Compound	Case	Functional	Remark	Au 4f7/2 BE (vs. EF, one-point calibration to experiment) [eV]	Au 4f7/2 CLS relative to the substrate component [eV]	Initial-state term of ΔEB(Au 4f7/2) relative to the substrate line [eV]	Au 4f7/2 XPS shift due to final-state effects, measured from the substrate's own peak [eV]
uncovered (111) face of gold	surface Au atom (bonded to 9 Au, and to C of the adsorbate; 0.2 Å above the adsorbate-free surface's top heavy atom) beside the adsorbed product of the step AlMe3 → AlMe2* + Me*, surface concentration Γ = 0.86 nm⁻²	r2SCAN ΔSCF on r2SCAN+rVV10 geometries	its lab check passed, but had no case like this; the real surface's full reconstruction is left out; the product may have lower forms	83.90	-0.04	0.24	-0.28